* HfSnC2 (space group Cm): DFT-PBE (remark: doubtful: the cell and its end members may not have kept one structure) energy of mixing from SnC and HfC in the P63mc structure 223.7 meV/atom